| crystal | symmetry | system | theory | electron affinity (EA) [eV] |
|---|---|---|---|---|
| orthorhombic ZnInNO | Pca21 | (100) surface, d_slab = 8.8 Å | HSE | 4.43 |
| tetragonal Si7C | I-42m | (100) surface, d_slab = 12.9 Å | TASK | 4.51 |
| wurtzite InBi | - | (11-20) surface, d_slab = 9.5 Å | GGA-PBEsol | 3.88 |
| CsF2 | I4/mmm | (001) surface, 14.2 Å film | r²SCAN | 6.79 |